DFT results

Ba2Sr(BO3)2 [#12] was studied in r²SCAN+U ΔSCF, scaled to measurement, where its estimated energy of the first 4f–5d absorption band of Eu²⁺ equals 2.19 eV.